First-principles data

[r2SCAN+rVV10] epitaxial Zr strained to the in-plane lattice of Ti(0001), θ = 2 ML (remark: the slab's magnetism may be an artefact): WF = 4.51 eV, shortest bond from the contact layer to a substrate Ti atom = 3.04 angstrom, abs(m_s) per atom in the topmost layer, Hirshfeld partitioning = 0.48 μB, top-layer d-band centroid relative to the Fermi energy = 1.69 eV
[rev-vdW-DF2] CH3(ads) on CoSi(100), mixed Co–Si termination, slab area 1.17 × 10⁻¹⁴ cm² per cell: Φ(θ = 0.9 nm⁻²) = 4.56 eV, mean Bader charge per adsorbate at 0.9 per nm² = -0.63 e, Φ(θ = 3.4 nm⁻²) = 4.15 eV, mean Bader charge per adsorbate at 3.4 per nm² = -0.65 e, Φ(θ = 5.1 nm⁻²) = 3.96 eV, mean Bader charge per adsorbate at 5.1 per nm² = -0.66 e
[rev-vdW-DF2] NH adsorbate layer on Si-terminated IrSi(011), indexed with b < a < c, slab area 1.57 × 10⁻¹⁴ cm² per cell (remark: the surface itself rearranges; lies above a mixture of thinner and denser layers in rev-vdW-DF2): Φ(θ = 12.7 nm⁻²) = 4.17 eV, mean Bader charge per adsorbate at 12.7 per nm² = -1.15 e, Φ(θ = 14.0 nm⁻²) = 3.90 eV, mean Bader charge per adsorbate at 14.0 per nm² = -1.13 e, Φ(θ = 14.6 nm⁻²) = 4.38 eV, mean Bader charge per adsorbate at 14.6 per nm² = -1.11 e
[r2SCAN+rVV10] epitaxial Zn strained to the in-plane lattice of Hf(0001), θ = 2 ML (remark: the slab's magnetism may be an artefact): WF = 3.65 eV, shortest bond from the contact layer to a substrate Hf atom = 2.88 angstrom, abs(m_s) per atom in the topmost layer, Hirshfeld partitioning = 0.00 μB
[r2SCAN] cobalt disilicide [Fm-3m], isolated 1.13 nm thick (110) slab, slab of 6 atomic layers, ordered O adlayer (5 atoms/nm²) on the top surface (remark: this method missed its lab check on elements' work functions): WF (avg. of top and bottom faces) = 5.20 eV
[r2SCAN+rVV10] epitaxial Al strained to the in-plane lattice of Rh(110), 1 monolayer (remark: the slab's magnetism may be an artefact): WF = 3.97 eV, shortest bond from the contact layer to a substrate Rh atom = 2.49 angstrom, net Bader charge per atom of the first layer = 1.64 e, abs(m_s) per atom in the topmost layer, Hirshfeld partitioning = 0.00 μB
[rev-vdW-DF2] an adlayer of atomic C on Sc/Si-terminated ScSi(010) (axes c < a < b), 1.16 nm² cell (remark: the surface itself rearranges): Φ(θ = 12.0 nm⁻²) = 3.71 eV, mean Bader charge per adsorbate at 12.0 per nm² = -2.38 e
[RPBE on rescaled r2SCAN geometries] copper dialuminide [I4/mcm], freestanding 1.35-nm-diameter nanowire oriented along the [100] direction, Al40Cu20 per period, 60 atoms in total (remark: this method missed its lab check on elements' work functions; partly reconstructed from the ideal cut): work function Φ = 4.23 eV
[RPBE on rescaled r2SCAN geometries] platinum silicide [Pnma], isolated 1.08 nm thick (010) slab, 6 monolayers (remark: this method missed its lab check on elements' work functions): work function Φ = 4.80 eV
[rev-vdW-DF2] adlayer of hfac on Ru(0001), 1.59 nm² cell, hfac: hexafluoroacetylacetonate: Φ(θ = 2.5 nm⁻²) = 5.61 eV, mean Bader charge per adsorbate at 2.5 per nm² = -1.12 e, Φ(θ = 3.1 nm⁻²) = 5.69 eV, mean Bader charge per adsorbate at 3.1 per nm² = -0.88 e
[r2SCAN+rVV10] one Ni atom on free-standing graphene with a six-atom hole (one ring) whose 6 rim atoms each carry one H, where it lands, in a periodic sheet of 72 atoms: work function of the atom-bearing side = 3.85 eV
[rev-vdW-DF2] CN(ads) on tetragonal WSi2(112), Si termination, slab area 1.24 × 10⁻¹⁴ cm² per cell (remark: the surface itself rearranges; may be far too high, as forms that rebuild the surface were set aside): Φ(θ = 11.3 nm⁻²) = 7.73 eV, mean Bader charge per adsorbate at 11.3 per nm² = -1.42 e, Φ(θ = 12.9 nm⁻²) = 8.12 eV, mean Bader charge per adsorbate at 12.9 per nm² = -1.28 e
[rev-vdW-DF2] adsorbed CH3O on the (111) surface of iridium, slab area 1.03 × 10⁻¹⁴ cm² per cell (remark: a forced packing, past saturation): Φ(θ = 11.6 nm⁻²) = 4.07 eV, mean Bader charge per adsorbate at 11.6 per nm² = -0.39 e
[rev-vdW-DF2] an adlayer of PhEt on Mo(110), 1.75 nm² cell, PhEt: ethylbenzene: Φ(θ = 2.3 nm⁻²) = 3.38 eV, mean Bader charge per adsorbate at 2.3 per nm² = -1.09 e
[rev-vdW-DF2] cyclopentadienyl (Cp) adlayer on W(110), slab area 1.14 × 10⁻¹⁴ cm² per cell: Φ(θ = 0.9 nm⁻²) = 4.28 eV, mean Bader charge per adsorbate at 0.9 per nm² = -1.03 e, Φ(θ = 1.8 nm⁻²) = 3.75 eV, mean Bader charge per adsorbate at 1.8 per nm² = -1.12 e, Φ(θ = 3.5 nm⁻²) = 3.56 eV, mean Bader charge per adsorbate at 3.5 per nm² = -1.23 e
[PBEsol on rescaled r2SCAN geometries] NbP [I41md], free-standing 1.21 nm diameter [100] nanowire, 24 atoms per repeat, as Nb12P12 (remark: this method missed its lab check on elements' work functions): work function Φ = 4.23 eV
[r2SCAN+rVV10] pseudomorphic Ta on Pd(111), 1 monolayer (remark: the program warned about an electronic state; the slab's magnetism may be an artefact): WF = 5.25 eV, shortest bond from the contact layer to a substrate Pd atom = 2.74 angstrom, net Bader charge per atom of the first layer = 0.40 e, abs(m_s) per atom in the topmost layer, Hirshfeld partitioning = 0.19 μB, top-layer d-band centroid relative to the Fermi energy = 0.97 eV
[rev-vdW-DF2] Al-terminated Al3Ta(110) with an adlayer of CH3C, slab area 1.4 × 10⁻¹⁴ cm² per cell (remark: the surface itself rearranges): Φ(θ = 7.2 nm⁻²) = 3.69 eV, Φ(θ = 12.9 nm⁻²) = 3.36 eV, mean Bader charge per adsorbate at 12.9 per nm² = -1.76 e
[RPBE on rescaled r2SCAN geometries] TiSi2 [Fddd], free-standing 1.24 nm thick (010) film, with a the shortest axis and c the longest, 18 atomic layers, both faces Si-terminated and cut 0.72 Å above the next Ti layer (remark: this method missed its lab check on elements' work functions): work function Φ = 4.34 eV
[r2SCAN+rVV10] pseudomorphic Pd on bare TiN(100), 3 monolayers: WF = 5.02 eV, shortest bond from the contact layer to a substrate N atom = 2.08 angstrom, net Bader charge per atom of the first layer = -0.16 e, abs(m_s) per atom in the topmost layer, Hirshfeld partitioning = 0.27 μB, top-layer d-band centroid relative to the Fermi energy = -1.57 eV
[rev-vdW-DF2] an adlayer of CHC on Ru/Si-terminated CsCl-type RuSi(110), 0.97 nm² cell: Φ(θ = 1.0 nm⁻²) = 4.87 eV, mean Bader charge per adsorbate at 1.0 per nm² = -1.14 e, Φ(θ = 2.1 nm⁻²) = 4.63 eV, mean Bader charge per adsorbate at 2.1 per nm² = -1.12 e, Φ(θ = 4.1 nm⁻²) = 4.26 eV, mean Bader charge per adsorbate at 4.1 per nm² = -1.15 e
[RPBE//r2SCAN+rVV10] bare NiAl(110) following iodine adsorption, 13.0 × 10¹⁴ cm⁻² I added, periodic surface cell, 0.92 nm² in area (remark: a rebuilt layer, which a real surface needn't reach; r2SCAN+rVV10 missed its lab check on level shifts): Φ = 4.74 eV, work function change upon surface modification = 0.12 eV
[rev-vdW-DF2] NO adsorbed on Ni-terminated δ-Ni2Si(100) (axes b < a < c), slab area 1.05 × 10⁻¹⁴ cm² per cell: Φ(θ = 5.7 nm⁻²) = 4.98 eV, mean Bader charge per adsorbate at 5.7 per nm² = -0.34 e, Φ(θ = 7.6 nm⁻²) = 5.26 eV, mean Bader charge per adsorbate at 7.6 per nm² = -0.40 e, Φ(θ = 9.6 nm⁻²) = 5.61 eV, mean Bader charge per adsorbate at 9.6 per nm² = -0.48 e
[rev-vdW-DF2] adsorbed NH3 on the (111) surface of rhodium, slab area 1.01 × 10⁻¹⁴ cm² per cell: Φ(θ = 7.0 nm⁻²) = 2.41 eV, mean Bader charge per adsorbate at 7.0 per nm² = 0.01 e
[rev-vdW-DF2] layer of Cl adatoms on the Si-terminated (10-12) surface of NbSi2, slab area 1.53 × 10⁻¹⁴ cm² per cell: Φ(θ = 0.7 nm⁻²) = 4.91 eV, mean Bader charge per adsorbate at 0.7 per nm² = -0.70 e, Φ(θ = 2.6 nm⁻²) = 4.77 eV, mean Bader charge per adsorbate at 2.6 per nm² = -0.70 e, Φ(θ = 3.9 nm⁻²) = 4.69 eV, mean Bader charge per adsorbate at 3.9 per nm² = -0.70 e
[r2SCAN] Al [Fm-3m], free-standing 1.51 nm diameter [100] nanowire, 45 atoms per repeat (remark: this method missed its lab check on elements' work functions): work function Φ = 4.21 eV
[RPBE on rescaled r2SCAN geometries] IrAl [Pm-3m], free-standing 2.33 nm thick (110) film, 11 atomic layers (remark: this method missed its lab check on elements' work functions): work function Φ = 4.91 eV
[r2SCAN+rVV10] epitaxial Pd strained to the in-plane lattice of Nb(110), θ = 2 ML: WF = 5.35 eV, shortest bond from the contact layer to a substrate Nb atom = 2.66 angstrom, net Bader charge per atom of the first layer = -0.39 e, abs(m_s) per atom in the topmost layer, Hirshfeld partitioning = 0.00 μB, top-layer d-band centroid relative to the Fermi energy = -1.43 eV
[r2SCAN+rVV10] W adatom on free-standing N-doped monovacancy graphene, with the 3 atoms around the C vacancy replaced by N, adsorbed state, 71-atom supercell of the sheet: work function of the atom-bearing side = 3.92 eV
[rev-vdW-DF2] an adlayer of atomic C on Al-terminated γ-TiAl(110), 1.37 nm² cell (remark: the surface itself rearranges): Φ(θ = 2.2 nm⁻²) = 4.43 eV, Φ(θ = 11.0 nm⁻²) = 4.27 eV, mean Bader charge per adsorbate at 11.0 per nm² = -2.36 e, Φ(θ = 11.7 nm⁻²) = 4.25 eV, mean Bader charge per adsorbate at 11.7 per nm² = -2.39 e
[rev-vdW-DF2] cyclopentadienyl adsorbates on the Ni/Si-terminated NiSi(111) surface, slab area 1.54 × 10⁻¹⁴ cm² per cell (remark: the surface itself rearranges): Φ(θ = 3.9 nm⁻²) = 3.69 eV, mean Bader charge per adsorbate at 3.9 per nm² = -1.45 e
[RPBE on rescaled r2SCAN geometries] nickel disilicide [Fm-3m], freestanding 1.05-nm-diameter nanowire oriented along the [100] direction, Ni12Si24 per period, 36 atoms in total (remark: this method missed its lab check on elements' work functions): work function Φ = 4.40 eV